First-principles data

Na2PtSe2 (sodium platinum selenide) (space group Cmc2_1), Br-on-Se substitution, under growth conditions most conducive to the defect, on the 4a site at (0, 0.22, 0.5) / r2SCAN with HSE06 band edges / formation energy with Fermi level in mid gap: 1.81 eV
BaAl2O(BO3)2 (space group R32), Ni-on-Al substitution, in the growth regime where the defect forms most readily / r2SCAN with HSE06 band edges / formation energy with Fermi level in mid gap: 1.47 eV
Sr2SmSbO6 (space group P2_1/c), O vacancy defect, 4e site at (0.18, 0.03, 0.27), most favorable growth conditions for the defect / r2SCAN with HSE06 band edges (remark: further charges may be stable) / formation energy with Fermi level in mid gap: 1.73 eV
PdGeS3 (space group C2/m), S antisite on the Ge site, in the growth regime where the defect forms most readily / r2SCAN+rVV10 with HSE06 band edges (remark: further charges may be stable) / formation energy with Fermi level in mid gap: 2.45 eV
SrZr(PO4)2 (space group P-1), O vacancy defect, Wyckoff position 2i (0.31, 0.9, 0.58), at the chemical potential limit that most favours the defect / r2SCAN with HSE06 band edges (remark: further charges may be stable) / formation energy with Fermi level in mid gap: 1.18 eV
Ag2CdSnSeS3 (space group Cm), Li on Cd's site, in the growth that favours it most / r2SCAN+rVV10 with HSE06 band edges / formation energy with Fermi level in mid gap: 0.41 eV
α-SnO, Li-on-Sn substitution, in the growth regime where the defect forms most readily / r2SCAN+rVV10 with HSE06 band edges / formation energy with Fermi level in mid gap: 0.45 eV
Cu2InAlTe4 (space group I-42m), Er on In's site, in the growth that favours it most / r2SCAN+rVV10 with HSE06 band edges / formation energy with Fermi level in mid gap: 1.14 eV
CsLiHgTe2 (space group I-4m2), Fe on Li's site, in the growth that favours it most / r2SCAN+rVV10 with HSE06 band edges (remark: further charges may be stable) / formation energy with Fermi level in mid gap: 0.52 eV
Ag2Ga2TeS3 (space group C2), Sr-on-Ag substitution, in the growth regime where the defect forms most readily / r2SCAN with HSE06 band edges / formation energy with Fermi level in mid gap: 1.30 eV
Ca4MgSi2N6 (space group Fddd), C-on-N substitution, at (0.12, 0.49, 0.12), Wyckoff 16f, defect E_form minimized over allowed chemical potentials / r2SCAN with HSE06 band edges (remark: further charges may be stable) / formation energy with Fermi level in mid gap: 0.72 eV
Cu3POSe3 (space group Cm), native O interstitial, in the growth regime where the defect forms most readily / r2SCAN with HSE06 band edges (remark: further charges may be stable) / formation energy with Fermi level in mid gap: 1.60 eV